compound & symmetry & case & theory & result \\
\hline
orthorhombic LiNaCs2TeSe & I212121, orthorhombic & - & DFT (PBEsol) & enthalpy of formation -1.08 eV atom⁻¹ \\
rhombohedral Zn3La3Si2Ge & R32, rhombohedral & - & DFT (PBEsol) & bulk modulus 80 GPa \\
rhombohedral NaAsTe2 & R-3m, rhombohedral & - & r2SCAN meta-GGA & orientationally averaged effective hole mass (harmonic average) 0.402 m0 \\
rhombohedral AlSiTe & R-3m, rhombohedral & - & rev-vdW-DF2 & mean atomic volume 27.2 Å³ per atom \\
monoclinic Zn2CdMgSeS3 & Cm, monoclinic & - & r2SCAN+D3(BJ)-ATM & enthalpy of formation -1.09 eV atom⁻¹ \\
NbTi2AlB & P4/mmm & on the lattice of HfTi2AlB & DFT (PBEsol) & lowest zone-center optical phonon frequency (negative if imaginary) 151.5 cm⁻¹ \\
tetragonal Ag5MgSr & I-4m2, tetragonal & - & PET-OMAD-S (machine-learned potential) & G_VRH 27.64 GPa; E_Hill 72.90 GPa; elastic modulus C11 106.2 GPa; elastic modulus C12 57.46 GPa; elastic modulus C13 38.89 GPa; elastic modulus C33 120.3 GPa \\
rhombohedral Y3N2 & R-3m, rhombohedral & - & vdW-DF3-opt1 & enthalpy of formation -1.57 eV atom⁻¹ \\